crystal	system	functional	remark	result
an O vacancy in amorphous In-Ga-Zn oxide (In:Ga:Zn = 1:1:2)	162-atom sample no. 4	DFT (r2SCAN)	a learned potential made the glass; not checked against measurements; the RPA puts such levels lower in energy	(+2/0) charge transition level below the conduction band minimum, between the most stable site of each charge state -0.18 eV
gas-phase PH3 activation by PtCl2(CO)2 through oxidative addition to yield PtH(PH2)Cl2(CO)2	-	transition-state theory with Eckart tunneling on PW6B95-D3(BJ)//ωB97X-D3(BJ)	the same calculation in ωB97M-V missed its lab check on rates; may be far slower at low pressure	log₁₀ of the rate coefficient in cm³ molecule⁻¹ s⁻¹ at 100 °C in the high-pressure limit -33.3; log₁₀ of the rate coefficient in cm³ molecule⁻¹ s⁻¹ at 200 °C in the high-pressure limit -29.1; log₁₀ of the rate coefficient in cm³ molecule⁻¹ s⁻¹ at 300 °C in the high-pressure limit -26.3; log₁₀ of the rate coefficient in cm³ molecule⁻¹ s⁻¹ at 400 °C in the high-pressure limit -24.3
Si3N4 on polar GaN surfaces	Si atom (bonded to 3 N at 1.71 to 1.79 Å; 1.6 Å from the defect's centre; 4.4 Å into the amorphous Si3N4 from the interface at the Ga face (0001) of GaN) at an N vacancy (charge +1; 3.4 Å into the amorphous Si3N4 from the interface at the Ga face (0001) of GaN) in a stack	PBEsol ΔSCF on HSE06 geometries	atoms' shifts narrowly missed their lab check; one small model of the interface; the frozen core made Si's shifts 12% too large in test molecules	ΔBE (Si 2p, same atom, with defect minus without) 0.08 eV; contribution of initial-state effects to the silicon 2p XPS shift compared with the same atom without the defect 0.66 eV; final-state contribution to the Si 2p core-level shift relative to the same atom without the defect -0.58 eV
BPSG dielectric containing three boron and two phosphorus atoms per 14 silicon atoms (represented by Si28B6P4O75)	reaction P-O + HBr → P-Br + H-O of one molecule with one P-O bond, 3 typical bonds, averaged	r²SCAN on r²SCAN+rVV10 geometries	the same calculation in r2SCAN+rVV10 missed its lab check on reaction energies; the glass is a bond-switching model; at some sites it includes a lasting rearrangement of the glass	overall reaction energy from the free gas molecule and guest-free glass to the product (negative if downhill) 1.11 eV
beta-gallium oxide	hydrogen-zirconium pair (H_i–Zr_Ga), ground-state configuration in each charge state	hybrid DFT (HSE06)	the pair may not be bound; not checked against measurements	hydrostatic strain-induced shift in formation energy for charge state q = +2 at ΔV/V = -1.5%, with E_F at the valence band maximum 199 meV; hydrostatic strain-induced shift in formation energy for charge state q = +2 at ΔV/V = +1.5%, with E_F at the valence band maximum -195 meV; formation enthalpy change of the defect in charge state +2 with -2% equibiaxial strain in the (001) plane, Fermi energy at the valence-band edge 358 meV; formation enthalpy change of the defect in charge state +2 with +2% equibiaxial strain in the (001) plane, Fermi energy at the valence-band edge -160 meV; formation energy relative to the unstrained crystal at -1% strain under [100] uniaxial stress, charge +2, Fermi energy at the valence band edge 33 meV; formation energy relative to the unstrained crystal at +1% strain under [100] uniaxial stress, charge +2, Fermi energy at the valence band edge -29 meV
Ga-doped m-Hf0.5Zr0.5O2 (P21/c), 12.5 cat% Ga, with 3.12% compensating O vacancies	in-plane lattice fixed to the polar phase's (001) plane at +2% biaxial strain, most stable orientation of this phase, one Hf14Zr14Ga4O62 special quasirandom structure	r²SCAN+rVV10	not checked against measurements; the polar phase is strongly distorted	energy relative to the polar orthorhombic Pca2_1 film -61.6 meV per formula unit
amorphous Ga-Zn mixed oxide with a molar Ga-to-Zn ratio of 5:1	Zn atom (with a share of the trapped electrons; neighbours O at 2.00, 2.08 and 2.18 Å; nearest metal Ga at 2.51 Å; 2.6 Å from the defect) at interstitial H (charge -1; as a hydroxyl; nearest metals Ga at 2.4 Å, Ga at 2.6 Å, Zn at 2.6 Å, Ga at 2.7 Å and Zn at 2.9 Å)	HSE06 ΔSCF on r²SCAN geometries	not checked against measurements; a learned potential made the glass; metals trap two of the electrons; includes a lasting rearrangement of the glass; without the cell's charged background, about 0.2 eV higher per unit of positive charge	Zn 2p binding energy relative to the average for zinc in the defect-free film 0.74 eV
hydroxylated m-HfO2(-111) with terminal and bridging OH coverages of 2.3 and 2.3 nm⁻²	C atom (bonded to 3 H and Al, and to Hf of the surface) of intact adsorbed AlHMe2, adsorbed at a surface density of 0.76 × 10¹⁴ per cm²	r²SCAN+rVV10	a bond of the surface opens	length of the shortest carbon–hydrogen bond 1.09 Å; max. C-H bond distance 1.10 Å; bonded C–Al distance 2.06 Å; carbon–hafnium bond distance to the surface 2.60 Å; perpendicular height above the outermost heavy atom of the adsorbate-free substrate 0.8 Å